DFT results

PBE0@PBE run on WS2, sheet finished: IP = 6.3 eV
HSE06@PBE run on WTe2, freestanding sheet, +1.5% in-plane biaxial strain (remark: doubtful: the step to a band edge, which was taken from another method's bands, may not hold here) finished: IP = 4.9 eV
DFT (PBEsol) run on In2GaSe2S, freestanding sheet finished: IP = 6.0 eV
DFT (PBE) run on HfTiAs2Br2, freestanding sheet (remark: doubtful) finished: IP = 5.1 eV
HSE06 hybrid DFT run on Sb2Se3, sheet, -1% biaxial strain in its plane finished: IP = 5.5 eV
BLYP+D3 run on Sb2S3, freestanding sheet, +2% in-plane biaxial strain finished: IP = 5.8 eV
DFT (PBEsol) run on SnPt2Se6, freestanding sheet, +2% in-plane biaxial strain finished: IP = 5.6 eV
AM05 run on WMoS4, sheet finished: IP = 5.8 eV
DFT (PBE) run on TaReSe4, sheet finished: IP = 5.2 eV
DFT (PBEsol) run on AsSbSeTe2, sheet (remark: doubtful) finished: IP = 4.8 eV
DFT-LDA run on P, freestanding sheet finished: IP = 5.0 eV
r2SCAN meta-GGA run on ordered GaTe0.5Se0.5, freestanding sheet (remark: doubtful) finished: IP = 5.8 eV
DFT (PBE) run on Mg2ClBr3, sheet finished: IP = 7.4 eV
r2SCAN meta-GGA run on NbSeI2, freestanding sheet, +2.4% in-plane biaxial strain finished: IP = 5.4 eV
PBE+SOC run on GeTe, freestanding sheet, -1% in-plane biaxial strain finished: IP = 3.8 eV
DFT (PBE) run on GeGaSbTe4, sheet, +3.6% biaxial strain in its plane (remark: doubtful) finished: IP = 5.2 eV
HSEsol run on SnPbF8, freestanding sheet finished: IP = 12.1 eV
HSE06 hybrid DFT run on CdH2O2, freestanding sheet finished: IP = 5.5 eV
HSE06@PBE run on ZnSnCl6, sheet, on the lattice of ZnGeCl6 finished: IP = 8.8 eV
DFT (PBEsol) run on ordered In0.5Ga0.5Te, freestanding sheet (remark: doubtful) finished: IP = 5.4 eV
HSE06@PBE run on W2SSe3, sheet (remark: doubtful) finished: IP = 5.2 eV
HSE06 hybrid DFT run on AgI, freestanding sheet finished: IP = 6.5 eV
HSE06@PBE run on SnO, freestanding sheet finished: IP = 6.0 eV
DFT-LDA run on Zr3SSe5, sheet, on the lattice of Pt3SSe5 (remark: doubtful) finished: IP = 5.6 eV